Simulation summary

BaCaMn2Bi4 (P4mm), biaxially strained by +2% in the (100) plane by DFT-PBE (remark: not the ground state) → net spin moment 1.00 μB per atom
ZrGe3O8 (C222), biaxially strained by -1% in the (100) plane by DFT-PBEsol → strain energy Es 1.857 meV/atom, average in-plane stress (tensile positive) -2.431 GPa
TaWCo6 (P-6m2) by rSCAN (remark: doubtful: it includes the strain energy of another functional's geometry) → ΔHf 0.01 eV/atom
SrLi4CTe (R3m), external pressure of 9 GPa by PET-OMat-S (machine-learned potential) (remark: without LO-TO splitting) → maximum zone-center phonon frequency (no LO-TO splitting) 573 cm-1
SrCaF4 (P4/mmm) by DFT-PBE → low-frequency dielectric constant 8.4
MoSiC2 (P-4m2) by MACE-MPA-0 (machine-learned potential) → K0 154 GPa
SrCaZr2O6 (Pmm2) by SevenNet-l3i5 (machine-learned potential) → lowest optical phonon frequency at Γ (imaginary shown as negative) 77.47 cm-1
ZrSi5Ge6 (Cm) by SevenNet-l3i5 (machine-learned potential) (remark: without LO-TO splitting) → maximum zone-center phonon frequency (no LO-TO splitting) 396 cm-1